First-principles data

ωB97M-V/C-PCM//B3LYP-D4 run on Si-N bond breaking in silicon nitride (modeled by the cluster Si(OH)3-N(SiH3)2) by H2O with assistance from 1,2-ethanediamine in aqueous solution, 3 additional explicit water molecules, 1 M etchant, associative mechanism (remark: this method missed its lab check; the change with temperature is unreliable; ωB97M-V's Si-N barriers are far below those from measured etch rates) finished: per-bond log10 TST rate (rate in s⁻¹) for 1 M etchant at T = 80 °C = 2.1
ωB97M-V/C-PCM//B3LYP-D4 run on aqueous cleavage of the Ge-Ge bond of Ge(GeH3)(OH)2-GeH3 (a cluster model of germanium) by water (helped by F⁻), direct mechanism with no adduct intermediate, 3 additional explicit waters, etchant concentration 1 mol/L (remark: this method missed its lab check; the change with temperature is unreliable; ωB97M-V's barriers for Ge and SiGe are far above those from measured etch rates) finished: per-bond log10 TST rate (rate in s⁻¹) for 1 M etchant at T = 80 °C = -4.7
PBE0-D3(BJ)/SMD//B3LYP-D4 run on aqueous cleavage of the Si-N bond of Si(NHSiH3)2(OH)-NHSiH3 (a cluster model of silicon nitride) by NH2OH (by its O), 3 additional explicit water molecules, 1 M etchant, associative mechanism (remark: this method missed its lab check; the change with temperature is unreliable; ωB97M-V's Si-N barriers are far below those from measured etch rates) finished: per-bond log10 TST rate (rate in s⁻¹) for 1 M etchant at T = 80 °C = 2.6
ωB97M-V/C-PCM//B3LYP-D4 run on aqueous cleavage of the Si-O bond of Si(CH2Cl)(OH)2-OSiH3 (a cluster model of a low-k film or a silane's monolayer) by HF with H3O⁺, 3 more waters included explicitly, 1 mol dm⁻³ etchant with its components already associated, proceeds associatively (remark: this method missed its lab check; the change with temperature is unreliable) finished: per-bond log10 TST rate (rate in s⁻¹) for 1 M preassociated etchant at T = 80 °C = -0.5
LC-ωPBE-D3(BJ)/SMD//B3LYP-D4 run on splitting of the silicon–oxygen bond in SiH3-OH by the joint action of HF and the H3O⁺ cation in water, 3 more waters included explicitly, 1 mol dm⁻³ etchant with its components already associated, proceeds associatively (remark: this method missed its lab check; the change with temperature is unreliable) finished: per-bond log10 TST rate (rate in s⁻¹) for 1 M preassociated etchant at T = 80 °C = 4.8
PBE0-D3(BJ)/SMD//B3LYP-D4 run on aqueous cleavage of the Si-Si bond of SiH3-SiH3 (a cluster model of silicon) by water (helped by HF), direct mechanism with no adduct intermediate, 3 additional explicit waters, etchant concentration 1 mol/L (remark: this method missed its lab check; the change with temperature is unreliable) finished: per-bond log10 TST rate (rate in s⁻¹) for 1 M etchant at T = 80 °C = -8.8
ωB97M-V/C-PCM//B3LYP-D4 run on OH⁻-induced rupture of the Ge–Ge bond in the model germanium cluster Ge(GeH3)(OH)2-GeH3 in water with N(CH3)4⁺ present, 3 more waters included explicitly, 1 mol dm⁻³ etchant with its components already associated, proceeds associatively (remark: this method missed its lab check; the change with temperature is unreliable; ωB97M-V's barriers for Ge and SiGe are far above those from measured etch rates) finished: per-bond log10 TST rate (rate in s⁻¹) for 1 M preassociated etchant at T = 80 °C = 4.6
PBE0-D3(BJ)/SMD//B3LYP-D4 run on the aqueous oxidation of the Ge-H bond of Ge(SiH3)2(OH)-H (a cluster model of SiGe) by H2O2, 3 further explicit waters, etchant at 1 mol/L, one-step oxidation (remark: this method missed its lab check; the change with temperature is unreliable; B3LYP-D4 and ωB97M-V disagree, so the saddle may be misplaced; ωB97M-V's barriers for Ge and SiGe are far above those from measured etch rates) finished: per-bond log10 TST rate (rate in s⁻¹) for 1 M etchant at T = 80 °C = -6.3
ωB97M-V/C-PCM//B3LYP-D4 run on NH3-mediated Si–O bond hydrolysis in Si(OH)2F–OSi(OH)3 (SiO2 cluster model) in water, 3 additional explicit water molecules, 1 M etchant, associative mechanism (remark: this method missed its lab check; the change with temperature is unreliable) finished: per-bond log10 TST rate (rate in s⁻¹) for 1 M etchant at T = 80 °C = 4.5
PBE0-D3(BJ)/SMD//B3LYP-D4 run on ethylenediamine-promoted aqueous Si-O bond breaking by H2O in the Si(CH3)3-OSiH3 cluster model of low-k carbon-doped oxide, 3 additional explicit water molecules, 1 M etchant, associative mechanism (remark: this method missed its lab check; the change with temperature is unreliable) finished: per-bond log10 TST rate (rate in s⁻¹) for 1 M etchant at T = 80 °C = -2.1
PBE0-D3(BJ)/SMD//B3LYP-D4 run on Si nitride Si-N scission by HF (Si(NHSiH3)2(NH2)-NH2 cluster, aqueous phase), 3 additional explicit water molecules, 1 M etchant, associative mechanism (remark: this method missed its lab check; the change with temperature is unreliable; ωB97M-V's Si-N barriers are far below those from measured etch rates) finished: per-bond log10 TST rate (rate in s⁻¹) for 1 M etchant at T = 80 °C = 8.7
PBE0-D3(BJ)/SMD//B3LYP-D4 run on aqueous cleavage of the Si-N bond of Si(OH)2-NH in the ring Si(OH)2NH(SiH2NH)3 (a cluster model of silicon nitride) by water, in neat water with 3 additional explicit waters, associative route (remark: this method missed its lab check; the change with temperature is unreliable; a lower path may exist; ωB97M-V's Si-N barriers are far below those from measured etch rates) finished: log10 of the Eyring rate constant per bond (s⁻¹) in pure water at 80 °C = -0.6, log10 of the Eyring rate constant per bond (s⁻¹) in pure water at 160 °C = -0.2
ωB97M-V/C-PCM//B3LYP-D4 run on aqueous-phase attack of the OH⁻ ion that cleaves the Si–N bond of Si(NH2)2F-NHSiH3 (a cluster representing silicon nitride), 4 additional explicit water molecules, 1 M etchant, associative mechanism (remark: this method missed its lab check; the change with temperature is unreliable; ωB97M-V's Si-N barriers are far below those from measured etch rates) finished: per-bond log10 TST rate (rate in s⁻¹) for 1 M etchant at T = 80 °C = 2.6
LC-ωPBE-D3(BJ)/SMD//B3LYP-D4 run on silicon–oxygen bond hydrolysis by H2O(l) in hydrogen silsesquioxane modeled as the SiH(OSiH3)2–OSiH3 cluster, in neat water with 3 additional explicit waters, associative route (remark: this method missed its lab check; the change with temperature is unreliable) finished: log10 of the Eyring rate constant per bond (s⁻¹) in pure water at 80 °C = -1.4, log10 of the Eyring rate constant per bond (s⁻¹) in pure water at 160 °C = -0.5
DLPNO-CCSD(T)/CBS//B3LYP-D4 plus ωB97M-V/SMD solvation run on the aqueous cleavage of the Si-H bond of Si(SiH3)(CH3)(OH)-H (a cluster model of silicon with carbon) by HF, 3 further explicit waters, etchant at 1 mol/L, associative path (remark: this method missed its lab check; the change with temperature is unreliable) finished: per-bond log10 TST rate (rate in s⁻¹) for 1 M etchant at T = 80 °C = -1.1
ωB97M-V/C-PCM//B3LYP-D4 run on aqueous-phase hydrolysis of the In-O linkage by water in the InF2(H2O)-OIn(OH)2(H2O) cluster representing In2O3, 3 extra explicit H2O, pure water, hydrolysis reaction (remark: this method missed its lab check; the change with temperature is unreliable; the metal has fewer neighbors than in many solids, so may react far more easily than its film; the metal may hold too few waters; ωB97M-V's barriers on metals are below measured ones; forms with a further bridge, which can be much lower, were left out) finished: log10 of the Eyring rate constant per bond (s⁻¹) in pure water at 80 °C = 4.1, log10 of the Eyring rate constant per bond (s⁻¹) in pure water at 160 °C = 5.6